DFT results

| compound | space group | case | method | remark | ionization potential [eV] | experimental value |
|---|---|---|---|---|---|---|
| Cd2AsI | P3m1, trigonal | free-standing 2D crystal, 2-layer slab | r2SCAN+D3(BJ) | doubtful | 3.9 | - |
| As2STe2 | Cm | (010) surface, 5.9 Å film | GGA-PBEsol | - | 4.4 | - |
| Sc2BiO4Br | - | (101) film, about 7 Å thick (on the ordered crystal's own axes), with Se for the outermost O | GGA-PBEsol | - | 6.3 | - |
| portlandite CaH2O2 | - | free-standing 2D crystal, 2-layer slab | HSE06@PBE | - | 6.2 | - |
| zinc-blende Sn0.5Ge0.5 | - | (110) surface plane, 10.8 Å thick hydrogen-passivated film | PBE+SOC | - | 4.4 | - |
| TiPdAlAs | Pmn21 | (100) surface, 3.6 Å film | GGA-PBE | - | 4.2 | - |
| BiSbTe3 | - | neutral point defect Va_Te (next to 2 Bi and 1 Sb) in a sheet, supercell of 20 atoms | HSE06@PBE | doubtful | 4.8 | - |
| ordered ZnSe0.5S0.5 | Pmn21, orthorhombic | (100) surface plane, d_slab = 3.9 Å | GGA-PBE | - | 6.2 | - |
| aluminum nitride | - | neutral point defect Va_N in a sheet, supercell of 32 atoms | r²SCAN | - | 2.8 | - |
| CdI2-type tin diselenide | - | free-standing 2D crystal, 5-layer slab | vdW-DF-cx | - | 5.9 | - |
| chalcopyrite copper gallium diselenide | I-42d, tetragonal | (110) surface plane, d_slab = 6.0 Å | PBE+D3 | - | 5.2 | - |
| Ge2Sb2Se5 | Cm, monoclinic | (010) surface plane, d_slab = 8.4 Å | GGA-PBE | - | 4.4 | - |
| ordered Ga0.6Al0.4P0.4As0.6 | Imm2, orthorhombic | (100) surface plane, d_slab = 4.0 Å | PBEsol+D3(BJ) | - | 5.6 | - |
| Bi2S3 | R-3m | sheet, 2 layers | PBE+D3(BJ) | - | 6.0 | - |
| ordered Mg0.2Zn0.8S | I-4, tetragonal | (100) surface plane, d_slab = 17.1 Å | GGA-PBEsol | - | 6.0 | - |
| Mg3SSeTe | Imm2, orthorhombic | (100) surface plane, d_slab = 4.3 Å | GGA-PBEsol | doubtful: the cells may differ in a second way, such as a distortion that only some of them made, so their differences needn't come from the stated change | 5.5 | - |
| zirconium dioxide | P42/nmc, tetragonal | (100) surface plane, d_slab = 3.6 Å | GGA-PBEsol | - | 6.3 | - |
| CsCNS | Pnma, orthorhombic | (100) surface plane, d_slab = 12.3 Å | GGA-PBEsol | - | 5.6 | - |
| ordered Sn0.25Si0.25Ge0.5 | R3m, rhombohedral | (11-20) surface plane, 8.2 Å thick hydrogen-passivated film | GGA-PBE | - | 4.5 | - |
| ordered CdS0.6Se0.2Te0.2 | R3m, rhombohedral | (11-20) surface plane, d_slab = 4.2 Å | r²SCAN | - | 6.0 | - |
| calcium fluoride | Pnma, orthorhombic | (010) surface plane, d_slab = 7.1 Å | r²SCAN | - | 8.2 | CaF2 (Fm-3m): ionisation energy = 11.96 eV (printed as work function, Fermi energy plus half the gap) |
| CaMg2Sb2 | P-3m1, trigonal | (10-11) surface plane, d_slab = 10.6 Å | PBE+D3 | - | 4.9 | - |
| HgCd2S2Se | P3m1 | (11-20) surface, 6.3 Å film | PBE+D3(BJ) | - | 5.6 | - |
| theta-aluminum oxide | - | (001) surface plane, d_slab = 21.9 Å | r2SCAN+D4 | - | 6.9 | - |